DFT results

a-InGaZnO4 at a low density of 4.75 g/cm³, Zn atom (bonded to 4 O at 1.93 to 2.17 Å), non-defective cell, melt-quench realization 1; LAK on r2SCAN geometries (remark: such values missed their lab check; a learned potential made the glass); nuclear quadrupole coupling constant C_Q of ⁶⁷Zn: 48.9 MHz
amorphous In-Ga-Zn oxide (In:Ga:Zn = 1:3:6), Zn atom (bonded to 5 O; 2.65 Å from the defect) at an O vacancy holding one H (charge +1; as H on metal; the missing O was bonded to 1 Ga and 2 Zn; nearest metals Ga at 1.8 Å, Zn at 1.9 Å, Zn at 2.3 Å, Zn at 2.6 Å and Ga at 3.3 Å); HSE06 on r2SCAN geometries (remark: such values missed their lab check; a learned potential made the glass); nuclear quadrupole coupling constant C_Q of ⁶⁷Zn: 23.7 MHz
a-In–Ga–Zn–O with cation ratio In:Ga:Zn = 10:1:1, Zn atom (bonded to 5 O; 3.06 Å from the defect) at interstitial H (charge -1; as H on metal; nearest metals In at 2.0 Å, In at 2.0 Å, In at 2.5 Å, In at 3.0 Å and Zn at 3.1 Å); r²SCAN (remark: such values missed their lab check; a learned potential made the glass; usually not the lowest form at this charge); nuclear quadrupole coupling constant C_Q of ⁶⁷Zn: 22.5 MHz; EFG tensor asymmetry: 0.68
amorphous In-Zn oxide (In:Zn = 1:1), Zn atom (bonded to 4 O; 3.87 Å from the defect) at an O vacancy (charge +2; the missing O was bonded to 1 In and 3 Zn; nearest metals Zn at 2.0 Å, Zn at 2.2 Å, Zn at 2.5 Å, In at 2.6 Å and Zn at 3.4 Å); LAK on r2SCAN geometries (remark: such values missed their lab check; a learned potential made the glass); nuclear quadrupole coupling constant C_Q of ⁶⁷Zn: 11.5 MHz
amorphous Ga-Zn oxide (Ga:Zn = 1:1), Zn atom (bonded to 4 O at 1.90 to 2.22 Å), defect-free, quenched sample 2; HSE06 on r2SCAN geometries (remark: such values missed their lab check; a learned potential made the glass; the sign means little, as η is near 1); nuclear quadrupole coupling constant C_Q of ⁶⁷Zn: -29.8 MHz
amorphous In-Zn oxide (In:Zn = 1:5), Zn atom (bonded to 4 O; 3.46 Å from the defect) at an O vacancy (charge 0; the missing O was bonded to 4 Zn; nearest metals Zn at 1.5 Å, Zn at 1.8 Å, Zn at 2.0 Å, Zn at 2.4 Å and Zn at 3.2 Å); r²SCAN (remark: such values missed their lab check; a learned potential made the glass); nuclear quadrupole coupling constant C_Q of ⁶⁷Zn: -17.9 MHz; EFG tensor asymmetry: 0.89
a-In–Ga–Zn–O with cation ratio In:Ga:Zn = 1:1:2, Zn atom (bonded to 4 O at 1.92 to 2.14 Å), non-defective cell, melt-quench realization 2; r²SCAN (remark: such values missed their lab check; a learned potential made the glass); nuclear quadrupole coupling constant C_Q of ⁶⁷Zn: 29.6 MHz; EFG tensor asymmetry: 0.25
a-GaZnO (Ga:Zn = 2:1), Zn atom (neighbours O at 1.93, 1.94, 1.98 and 2.06 Å; nearest metal Ga at 3.06 Å; 2.32 Å from the defect) at interstitial H (charge +1; as a hydroxyl; nearest metals Zn at 2.3 Å, Ga at 2.4 Å, Zn at 2.6 Å, Zn at 2.8 Å and Ga at 3.1 Å); HSE06 on r2SCAN geometries (remark: such values missed their lab check; a learned potential made the glass); nuclear quadrupole coupling constant C_Q of ⁶⁷Zn: -22.3 MHz; EFG tensor asymmetry: 0.82
a-GaZnO (Ga:Zn = 1:5), Zn atom (with a share of the trapped electrons; neighbours O at 1.95 and 1.96 Å; H at 2.00 Å; nearest metal Zn at 2.46 Å; 1.44 Å from the defect) at an O vacancy holding one H (charge -1; as H on metal; the missing O was bonded to 4 Zn; nearest metals Zn at 1.4 Å, Zn at 1.6 Å, Zn at 1.8 Å, Zn at 2.2 Å and Zn at 3.6 Å); r²SCAN (remark: such values missed their lab check; a learned potential made the glass; metals trap two of the electrons, and in HSE06 such forms are almost never as stable as charge +1); nuclear quadrupole coupling constant C_Q of ⁶⁷Zn: 29.7 MHz; EFG tensor asymmetry: 0.56
a-In–Ga–Zn–O with cation ratio In:Ga:Zn = 5:1:3, Zn atom (bonded to 4 O at 1.92 to 2.01 Å), non-defective cell, melt-quench realization 1; r²SCAN (remark: such values missed their lab check; a learned potential made the glass; the sign means little, as η is near 1); nuclear quadrupole coupling constant C_Q of ⁶⁷Zn: 16.1 MHz; EFG tensor asymmetry: 0.96
a-In–Ga–Zn–O with cation ratio In:Ga:Zn = 2:1:1, Zn atom (bonded to 3 O; to 4 O without the defect; 2.49 Å from the defect) at an O vacancy holding one H (charge +1; as H on metal; the missing O was bonded to 2 In and 2 Zn; nearest metals Zn at 2.0 Å, In at 2.2 Å, In at 2.2 Å, Zn at 2.5 Å and Zn at 3.5 Å); r²SCAN (remark: such values missed their lab check; a learned potential made the glass); nuclear quadrupole coupling constant C_Q of ⁶⁷Zn: 58.5 MHz; EFG tensor asymmetry: 0.07
a-In–Ga–Zn–O with cation ratio In:Ga:Zn = 4:2:3, Zn atom (bonded to 4 O at 1.96 to 2.03 Å), non-defective cell, melt-quench realization 5; r2SCAN with semicore states (remark: such values missed their lab check; a learned potential made the glass); nuclear quadrupole coupling constant C_Q of ⁶⁷Zn: -14.2 MHz
amorphous In-Zn oxide (In:Zn = 1:3), Zn atom (bonded to 5 O; to 3 O without the defect; 3.73 Å from the defect) at an O vacancy holding one H (charge -1; as H on metal; the missing O was bonded to 1 In and 3 Zn; nearest metals Zn at 1.9 Å, Zn at 2.0 Å, Zn at 2.1 Å, In at 2.1 Å and Zn at 3.0 Å); LAK on r2SCAN geometries (remark: such values missed their lab check; a learned potential made the glass; it may ionize in a larger cell; metals trap two of the electrons, and in HSE06 such forms are almost never as stable as charge +1); nuclear quadrupole coupling constant C_Q of ⁶⁷Zn: 16.7 MHz
a-InZnO (In:Zn = 5:1), Zn atom (bonded to 4 O; 2.50 Å from the defect) at interstitial H (charge +1; as a hydroxyl; nearest metals In at 2.4 Å, Zn at 2.5 Å, In at 2.6 Å, Zn at 2.9 Å and In at 3.2 Å); r²SCAN (remark: such values missed their lab check; a learned potential made the glass; the sign means little, as η is near 1); nuclear quadrupole coupling constant C_Q of ⁶⁷Zn: 17.4 MHz; EFG tensor asymmetry: 0.95
a-GaZnO (Ga:Zn = 1:2), Zn atom (bonded to 4 O; 2.79 Å from the defect) at interstitial H (charge -1; as H on metal; nearest metals Zn at 1.6 Å, Zn at 1.6 Å, Zn at 2.6 Å, Zn at 2.8 Å and Zn at 3.5 Å); r²SCAN (remark: such values missed their lab check; a learned potential made the glass; usually not the lowest form at this charge; includes a lasting rearrangement of the glass); nuclear quadrupole coupling constant C_Q of ⁶⁷Zn: 28.2 MHz; EFG tensor asymmetry: 0.31
a-In–Ga–Zn–O with cation ratio In:Ga:Zn = 2:2:1, Zn atom (bonded to 4 O; 2.39 Å from the defect) at interstitial H (charge -1; as a hydroxyl; nearest metals Zn at 2.4 Å, Zn at 2.5 Å, In at 2.8 Å, In at 2.9 Å and In at 2.9 Å); LAK on r2SCAN geometries (remark: such values missed their lab check; a learned potential made the glass; metals trap two of the electrons, and in HSE06 such forms are almost never as stable as charge +1; includes a lasting rearrangement of the glass); nuclear quadrupole coupling constant C_Q of ⁶⁷Zn: 19.3 MHz